Computed values

## diffusion of B along the (10-13)[1-210] symmetric tilt GB in hcp Ru
DFT (r2SCAN) results
remark: this method missed its lab check
substitutional B energy relative to the most stable B site there: 2.07 eV
excess energy of B on an interstitial site over the most favorable B configuration there: 0.00 eV

## B diffusion along the fcc Ir Σ3[1-10](112) STGB
RPBE results
remark: the same calculation in r2SCAN missed its lab check
substitutional B energy relative to the most stable B site there: 0.96 eV
excess energy of B on an interstitial site over the most favorable B configuration there: 0.00 eV